{"formula": "a-In–Ga–Zn–O with cation ratio In:Ga:Zn = 1:1:2", "case": "O atom (bonded to 1 In, 1 Ga and 1 Zn; 3.14 Å from the defect) at an O vacancy (charge 0; the missing O was bonded to 2 In and 1 Ga; nearest metals Ga at 1.5 Å, In at 1.7 Å, In at 2.2 Å, Ga at 3.3 Å and Ga at 3.5 Å)", "xc": "r2SCAN meta-GGA", "remark": "not checked against measurements; a learned potential made the glass; with the core hole its sign may differ", "initial-state O 1s binding-energy shift (relative to its element's mean in the defect-free film) [eV]": -0.04, "initial-state O 1s binding-energy shift (relative to the same atom without the defect) [eV]": -0.12}
{"formula": "a-Ga-Zn-O (cation ratio Ga:Zn = 2:1)", "case": "O atom (bonded to 1 Ga and 2 Zn; 2.86 Å from the defect) at an O vacancy holding one H (charge +1; as H on metal; the missing O was bonded to 3 Ga; nearest metals Ga at 1.6 Å, Ga at 2.7 Å, Ga at 3.2 Å, Ga at 3.4 Å and Zn at 3.4 Å)", "xc": "r2SCAN meta-GGA", "remark": "not checked against measurements; a learned potential made the glass; without the cell's charged background, about 0.2 eV higher per unit of positive charge; with the core hole its sign may differ", "initial-state O 1s binding-energy shift (relative to its element's mean in the defect-free film) [eV]": -0.28, "initial-state O 1s binding-energy shift (relative to the same atom without the defect) [eV]": -0.02}
{"formula": "a-In-Zn-O (cation ratio In:Zn = 1:2)", "case": "O atom (bonded to 2 In and 2 Zn; 2.72 Å from the defect) at an O vacancy holding one H (charge +1; as H on metal; the missing O was bonded to 1 In and 3 Zn; nearest metals Zn at 1.7 Å, Zn at 2.0 Å, Zn at 2.3 Å, In at 2.8 Å and In at 3.1 Å)", "xc": "r2SCAN meta-GGA", "remark": "not checked against measurements; a learned potential made the glass; includes a lasting rearrangement of the glass; without the cell's charged background, about 0.2 eV higher per unit of positive charge; with the core hole its sign may differ", "initial-state O 1s binding-energy shift (relative to its element's mean in the defect-free film) [eV]": 0.35, "initial-state O 1s binding-energy shift (relative to the same atom without the defect) [eV]": 0.08}
{"formula": "a-In-Zn-O (cation ratio In:Zn = 1:5)", "case": "O atom (bonded to 1 In and 3 Zn; 2.83 Å from the defect) at an O vacancy (charge 0; the missing O was bonded to 1 In and 3 Zn; nearest metals Zn at 1.7 Å, Zn at 1.7 Å, Zn at 1.7 Å, In at 2.5 Å and In at 3.4 Å)", "xc": "r2SCAN meta-GGA", "remark": "not checked against measurements; a learned potential made the glass; with the core hole its sign may differ", "initial-state O 1s binding-energy shift (relative to its element's mean in the defect-free film) [eV]": 0.12, "initial-state O 1s binding-energy shift (relative to the same atom without the defect) [eV]": 0.06}
{"formula": "a-In-Ga-O (cation ratio In:Ga = 2:1)", "case": "O atom (bonded to 3 In and 1 Ga; 2.41 Å from the defect) at an O vacancy holding two H (charge 0; as two H on metals; the missing O was bonded to 1 In and 2 Ga; nearest metals Ga at 2.0 Å, Ga at 2.1 Å, In at 2.4 Å, In at 2.9 Å and Ga at 3.6 Å)", "xc": "r2SCAN meta-GGA", "remark": "not checked against measurements; a learned potential made the glass; with the core hole its sign may differ", "initial-state O 1s binding-energy shift (relative to its element's mean in the defect-free film) [eV]": 0.33, "initial-state O 1s binding-energy shift (relative to the same atom without the defect) [eV]": -0.26}
{"formula": "amorphous In-Zn oxide (In:Zn = 2:1)", "case": "O atom (bonded to 4 In; 3.82 Å from the defect) at interstitial H (charge +1; as a hydroxyl; nearest metals Zn at 2.4 Å, In at 2.6 Å, In at 2.7 Å, In at 2.7 Å and Zn at 3.0 Å)", "xc": "r2SCAN meta-GGA", "remark": "not checked against measurements; a learned potential made the glass; includes a lasting rearrangement of the glass; without the cell's charged background, about 0.2 eV higher per unit of positive charge; with the core hole its sign may differ", "initial-state O 1s binding-energy shift (relative to its element's mean in the defect-free film) [eV]": 0.33, "initial-state O 1s binding-energy shift (relative to the same atom without the defect) [eV]": 0.09}
{"formula": "a-In–Ga–Zn–O with cation ratio In:Ga:Zn = 3:1:1", "case": "O atom (bonded to 1 In, 1 Ga and 2 Zn; 3.01 Å from the defect) at an O vacancy holding one H (charge +1; as H on metal; the missing O was bonded to 3 In; nearest metals In at 2.0 Å, In at 2.1 Å, In at 2.3 Å, Zn at 2.8 Å and Ga at 3.3 Å)", "xc": "r2SCAN meta-GGA", "remark": "not checked against measurements; a learned potential made the glass; includes a lasting rearrangement of the glass; without the cell's charged background, about 0.2 eV higher per unit of positive charge; with the core hole its sign may differ", "initial-state O 1s binding-energy shift (relative to its element's mean in the defect-free film) [eV]": 0.17, "initial-state O 1s binding-energy shift (relative to the same atom without the defect) [eV]": 0.11}
{"formula": "Ga2O3 in the amorphous phase", "case": "O atom (bonded to 3 Ga; 3.65 Å from the defect) at interstitial H (charge -1; as a hydroxyl; nearest metals Ga at 2.5 Å, Ga at 2.5 Å, Ga at 2.7 Å, Ga at 3.2 Å and Ga at 3.2 Å)", "xc": "r2SCAN meta-GGA", "remark": "not checked against measurements; a learned potential made the glass; metals trap two of the electrons; without the cell's charged background, about 0.2 eV higher per unit of positive charge; with the core hole its sign may differ", "initial-state O 1s binding-energy shift (relative to its element's mean in the defect-free film) [eV]": -0.09, "initial-state O 1s binding-energy shift (relative to the same atom without the defect) [eV]": -0.09}
{"formula": "a-In–Ga–Zn–O with cation ratio In:Ga:Zn = 2:3:1", "case": "O atom (bonded to 1 In, 1 Ga and 1 Zn; 2.84 Å from the defect) at an O vacancy holding two H (charge +2; as one H on metal and a hydroxyl; the missing O was bonded to 1 In and 2 Ga; nearest metals Ga at 1.9 Å, In at 2.1 Å, Ga at 2.5 Å, In at 3.1 Å and Ga at 3.5 Å)", "xc": "r2SCAN meta-GGA", "remark": "not checked against measurements; a learned potential made the glass; without the cell's charged background, about 0.2 eV higher per unit of positive charge; with the core hole its sign may differ", "initial-state O 1s binding-energy shift (relative to its element's mean in the defect-free film) [eV]": -0.04, "initial-state O 1s binding-energy shift (relative to the same atom without the defect) [eV]": 0.11}
{"formula": "a-In-Ga-O (cation ratio In:Ga = 1:5)", "case": "O atom (bonded to 3 Ga; 3.10 Å from the defect) at an O vacancy holding one H (charge +1; as H on metal; the missing O was bonded to 1 In and 2 Ga; nearest metals Ga at 1.7 Å, Ga at 1.8 Å, In at 2.6 Å, Ga at 3.3 Å and In at 3.7 Å)", "xc": "r2SCAN meta-GGA", "remark": "not checked against measurements; a learned potential made the glass; without the cell's charged background, about 0.2 eV higher per unit of positive charge; with the core hole its sign may differ", "initial-state O 1s binding-energy shift (relative to its element's mean in the defect-free film) [eV]": 0.08, "initial-state O 1s binding-energy shift (relative to the same atom without the defect) [eV]": 0.04}
{"formula": "amorphous InGaZnO4 of low density (5.53 g/cm³)", "case": "O atom (bonded to 2 In, 1 Ga and 1 Zn; 2.89 Å from the defect) at interstitial H (charge +1; as a hydroxyl; nearest metals In at 2.5 Å, In at 2.6 Å, Ga at 2.9 Å, In at 3.2 Å and In at 3.5 Å)", "xc": "r2SCAN meta-GGA", "remark": "not checked against measurements; a learned potential made the glass; without the cell's charged background, about 0.2 eV higher per unit of positive charge; with the core hole its sign may differ", "initial-state O 1s binding-energy shift (relative to its element's mean in the defect-free film) [eV]": -0.02, "initial-state O 1s binding-energy shift (relative to the same atom without the defect) [eV]": 0.10}
{"formula": "amorphous Ga-Zn oxide (Ga:Zn = 1:1)", "case": "O atom (bonded to 2 Ga and 1 Zn; 2.73 Å from the defect) at an O vacancy holding one H (charge -1; as H on metal; the missing O was bonded to 2 Ga and 1 Zn; nearest metals Ga at 1.8 Å, Ga at 1.8 Å, Zn at 2.4 Å, Zn at 3.0 Å and Zn at 3.3 Å)", "xc": "r2SCAN meta-GGA", "remark": "not checked against measurements; a learned potential made the glass; metals trap two of the electrons; without the cell's charged background, about 0.2 eV higher per unit of positive charge; with the core hole its sign may differ", "initial-state O 1s binding-energy shift (relative to its element's mean in the defect-free film) [eV]": -0.78, "initial-state O 1s binding-energy shift (relative to the same atom without the defect) [eV]": -0.10}
{"formula": "a-In-Ga-O (cation ratio In:Ga = 1:1)", "case": "O atom (bonded to 2 In and 2 Ga; to 2 In and 1 Ga without the defect; 2.73 Å from the defect) at interstitial H (charge -1; as H on metal; nearest metals Ga at 1.8 Å, In at 2.1 Å, In at 2.3 Å, In at 3.0 Å and Ga at 3.3 Å)", "xc": "r2SCAN meta-GGA", "remark": "not checked against measurements; a learned potential made the glass; usually not the lowest form at this charge; without the cell's charged background, about 0.2 eV higher per unit of positive charge; with the core hole its sign may differ", "initial-state O 1s binding-energy shift (relative to its element's mean in the defect-free film) [eV]": -0.22, "initial-state O 1s binding-energy shift (relative to the same atom without the defect) [eV]": -0.02}
{"formula": "a-In-Zn-O (cation ratio In:Zn = 1:3)", "case": "O atom (bonded to 2 In and 2 Zn; 3.44 Å from the defect) at interstitial H (charge +1; as a hydroxyl; nearest metals Zn at 2.3 Å, Zn at 2.5 Å, In at 2.8 Å, In at 2.8 Å and In at 3.0 Å)", "xc": "r2SCAN meta-GGA", "remark": "not checked against measurements; a learned potential made the glass; includes a lasting rearrangement of the glass; without the cell's charged background, about 0.2 eV higher per unit of positive charge; with the core hole its sign may differ", "initial-state O 1s binding-energy shift (relative to its element's mean in the defect-free film) [eV]": -0.05, "initial-state O 1s binding-energy shift (relative to the same atom without the defect) [eV]": -0.05}
{"formula": "a-In–Ga–Zn–O with cation ratio In:Ga:Zn = 1:1:4", "case": "interstitial H (charge -1; with two electrons trapped on metals)", "xc": "r2SCAN meta-GGA", "remark": "not checked against measurements; a learned potential made the glass; without the cell's charged background, about 0.2 eV higher per unit of positive charge; with the core hole its sign may differ; most sites may ionize in a larger cell; some sites aren't minima in HSE06; some sites include a lasting rearrangement of the glass; most sites are probably less stable than at charge +1", "initial-state O 1s binding-energy shift (averaged over the O other than a hydroxyl's within 4 Å of the defect, relative to the same atoms without it, mean over 26 sites) [eV]": -0.07, "initial-state O 1s binding-energy shift (averaged over the O other than a hydroxyl's within 4 Å of the defect, relative to the same atoms without it, lowest of 26 sites) [eV]": -0.36, "initial-state O 1s binding-energy shift (averaged over the O other than a hydroxyl's within 4 Å of the defect, relative to the same atoms without it, highest of 26 sites) [eV]": 0.12}
{"formula": "a-In–Ga–Zn–O with cation ratio In:Ga:Zn = 10:1:1", "case": "O atom (bonded to 4 In; 3.59 Å from the defect) at an O vacancy (charge +2; the missing O was bonded to 2 In and 1 Ga; nearest metals Ga at 1.3 Å, In at 2.4 Å, In at 2.5 Å, Zn at 2.9 Å and In at 3.3 Å)", "xc": "r2SCAN meta-GGA", "remark": "not checked against measurements; a learned potential made the glass; includes a lasting rearrangement of the glass; without the cell's charged background, about 0.2 eV higher per unit of positive charge; with the core hole its sign may differ", "initial-state O 1s binding-energy shift (relative to its element's mean in the defect-free film) [eV]": -0.10, "initial-state O 1s binding-energy shift (relative to the same atom without the defect) [eV]": -0.44}